Calculated properties

r²SCAN predicts that In2AlAs2Sb (Imm2) has a calculated widest gap near the Fermi level of 0.398 eV and a calculated gap between filled and empty levels of 0.398 eV. GGA-PBE predicts that substitutional C on the N site (CN) (site 3 of 8) in ordered Ga0.5Al0.5N (Pm) (6.25% C doping) has a calculated widest gap near the Fermi level of 2.056 eV and a calculated gap between filled and empty levels of 0.000 eV. PBE0 predicts that substitutional Te on the I site (TeI) (11-fold site) in Fe2P-type barium iodide (5.56% Te doping) (remark: doubtful) has a calculated widest gap near the Fermi level of 2.245 eV. PBE+D3(BJ) gives a neutral Br interstitial in BeBr2 (Ibam) (30-atom cell) a calculated widest gap near the Fermi level of 3.853 eV and a calculated gap between filled and empty levels of 0.635 eV. GGA-PBE gives a neutral Si monovacancy (VSi) in HfSiO4 (hafnium silicate) (I41/amd) (36-atom supercell) a calculated widest gap near the Fermi level of 4.351 eV and a calculated gap between filled and empty levels of 0.000 eV. Experiment gives undoped HfSiO4 (amorphous) a band gap of 6.0 eV. revPBE+D3(BJ) predicts that substitutional Zn on the Al site (ZnAl) in AlN (aluminum nitride) (25% Zn doping) has a calculated widest gap near the Fermi level of 3.070 eV and a calculated gap between filled and empty levels of 0.000 eV. When undoped AlN (2H, P63mc) is measured, the band gap is 6.2 eV (direct). HSE06@PBE gives ordered Zn0.5Cd0.5Rh2O4 (F-43m) a calculated widest gap near the Fermi level of 2.403 eV and a calculated gap between filled and empty levels of 2.403 eV. B3LYP+D4 gives Na7Al3O8 (P-1) a calculated widest gap near the Fermi level of 4.899 eV and a calculated gap between filled and empty levels of 4.899 eV.